With HSE06, we obtain for C12H11Br2HgN3O2 (P-1) a calculated direct gap E_g^dir of 2.77 eV, a calculated band-gap energy (incl. SOC) of 2.74 eV and a calculated direct band gap with SOC of 2.77 eV.